Computed values

compound	space group	system	functional	remark	result
monoclinic ZrO2	P21/c	Ca on Zr's site next to Cl on O's site, charge -2, spin 1/2, on the O site with 3 Zr at a mean 2.09 Å, about C1 symmetry, nucleus: Zr with 7 O at 2.06 to 2.29 Å, 5.56 Å from the atom with the most spin	HSE06 hybrid DFT	-	net spin on the atom (in its Voronoi cell) 0.005 electrons; net s spin on the atom (in its PAW sphere) 0.001 electrons; net d spin on the atom (in its PAW sphere) 0.004 electrons
monoclinic hafnium oxide	-	defect pair of Hf-site Ba and Hf-site Ba, charge -1, spin 1/2, about C1 symmetry, nucleus: Hf with 7 O at 2.03 to 2.23 Å, 6.57 Å from the atom with the most spin	HSE06 hybrid DFT	this charge is never the stable one	net spin on the atom (in its Voronoi cell) 0.000 electrons
wurtzite GaN	P63mc	Ca on Ga's site next to interstitial H, charge +1, spin 1/2, about C1 symmetry, nucleus: Ga with 4 N at 1.93 to 1.95 Å, 4.69 Å from the atom with the most spin	DD-PBE0 on HSE06 geometries	-	net spin on the atom (in its Voronoi cell) 0.003 electrons
hexagonal La2O3	P-3m1	Y on La's site, charge -1, spin 1/2, about Cs symmetry, nucleus: La with 7 O at 2.37 to 2.90 Å, 3.73 Å from the atom with the most spin, mean of 2 alike	DD-PBE0 on HSE06 geometries	the defect's images may have set the spin's place	net spin on the atom (in its Voronoi cell) 0.074 electrons